Calculated properties

Crystal	Case	Functional	Remark	Result
amorphous HfO2 between TaN(001) electrodes	N atom (bonded to 6 Ta at 2.15 to 2.40 Å; 4.4 Å into the electrode from the electrode's outer plane) in a stack	r²SCAN	one small model of the interface	ground-state Bader charge of N -1.81 e
Si(001) 2x1 (rest of the surface covered with Cl)	reaction Al(CH3)3(g) → Al(CH3)2* + CH3* (dissociative adsorption) at the two atoms of one dimer (bare Si and bare Si), in-plane supercell area of 2.36 nm²	HSE06-D3(BJ)//r²SCAN+rVV10	its k-points omit Γ, so the gap may be too wide	calculated thin-slab band gap including surface states before the reaction 1.56 eV; highest occupied orbital energy E_HOMO of the unreacted slab (vacuum level at zero) -6.31 eV; energy of the slab's lowest unoccupied state relative to the vacuum level before reaction -4.75 eV; calculated post-reaction bandgap of the thin slab with surface states included and the products still adsorbed 2.28 eV
third intermediate in the aqueous cleavage of the Si-N bond of Si(NH2)3-NHSiH3 (a cluster model of silicon nitride) by water (helped by H2SO4)	3 further explicit waters, etchant at 1 mol/L, its parts already together, associative path; at this point: adduct	ωB97M-V/SMD//B3LYP-D4	-	Si(central)–N(leaving) Wiberg index 0.84; q_IAO(central Si) 1.76 e; leaving N atom charge (IAO) -1.17 e; Si-O WBO (newly formed bond) 0.78
NH₂/Mo₃Si(110) adlayer system with Si termination	in-plane cell area 1.35 nm²	RPBE//rev-vdW-DF2	not checked against measurements; the surface itself rearranges; at best metastable in rev-vdW-DF2; a forced packing, past saturation	E_f per adsorbate at 17.7 nm⁻² (average, referenced to NH₃(g) and H₂(g)) 0.91 eV